DFT results

We ran r²SCAN+rVV10 on a surface Si atom (bonded to 3 Si, and to O of the adsorbate; level with the adsorbate-free surface's top heavy atom) beside reacted butanal (turned into C4H9O (with H from the slab, on Si)) on (2×1)-reconstructed Si(100) surface with each dimer atom capped by one H (adsorbed at an areal density of 0.85/nm²) (remark: other products may be lower) and found that its smallest bond length d(Si–Si) is 2.36 Å, its largest bonded Si–Si distance is 2.41 Å and its d(Si–O_ads) is 1.65 Å.